amorphous InGaZnO4 of low density (5.24 g/cm³), O atom (neighbours Ga at 1.86 Å (which has 4 O), Ga at 1.86 Å (4 O), In at 2.17 Å (5 O)), defect-free, quenched sample 3 | r2SCAN ΔSCF (remark: not checked against measurements; a learned potential made the glass) | O 1s core-level binding energy shift relative to the O average in the defect-free film 0.07 eV